| formula | symmetry | method | result |
|---|---|---|---|
| Y5Ni2Cu | I4/mcm | r2SCAN meta-GGA | colour CIELAB (L*) 80; colour CIELAB (a*) -1; colour CIELAB (b*) 4; colour CIELAB (C*) 4 |
| Sr4HfO6 | R-3c | r2SCAN meta-GGA | gap slope with pressure 7.8 meV/GPa; calculated gap slope with log volume -0.74 eV; hydrostatic bulk modulus 95.3 GPa |
| HfPdCu | P4/nmm | r2SCAN meta-GGA | absorption of a small sphere in water (400 to 700 nm) 11 μm²/μm³; absorption of a small sphere in water (700 to 1350 nm) 6.9 μm²/μm³ |
| Ba3Sr6Mg | P21/m | r2SCAN meta-GGA | mean Bader charge (Ba) 0.36 e; mean Bader charge (Sr) 0.22 e; mean Bader charge (Mg) -2.01 e |
| Rb3AcNp2S6 | C2/m | r2SCAN+rVV10 | site moments (Np) 3.67 μB |
| BaAg2GaSn | P4/nmm | r2SCAN meta-GGA | resistivity times mean free path along worst axis 98.3 ×10⁻¹⁶ Ω m² |
| RbAg2NbBr8 | P-1 | r2SCAN+rVV10 | field gradient Vzz (Rb) -3.19 ×10²¹ V/m²; field gradient's asymmetry (Rb) 0.39; quadrupole coupling size (Rb) 10.3 MHz; highest NQR line (Rb) 5.28 MHz; field gradient Vzz (Ag) -6.51 ×10²¹ V/m²; field gradient's asymmetry (Ag) 0.96 |
| Pt2GaSi | Pmmn | r2SCAN meta-GGA | electrons per atom (filled shells, Si 3p) 2.6; band centre from the Fermi level (filled shells, Si 3p) -4.83 eV |
| Na2YF6 | P-62m | r2SCAN meta-GGA | absorption of a small sphere in water (400 to 700 nm) 1.3 μm²/μm³; absorption of a small sphere in water (700 to 1350 nm) 17 μm²/μm³ |
| MgCoF5 | P21/c | r2SCAN+U | electrons per atom (filled shells, Co 3d) 6.6; band centre from the valence band top (filled shells, Co 3d) -4.33 eV; electrons per atom (filled shells, F 2p) 5.7; band centre from the valence band top (filled shells, F 2p) -2.15 eV |
| K3ZnF6 | P21/c | HSE06 hybrid DFT | calculated band gap 1.08 eV |
| LiTaO3 | P4/mbm | r2SCAN meta-GGA | nearest neighbours (Ta–O) 1.96 Å; nearest neighbours (Li–O) 2.38 Å |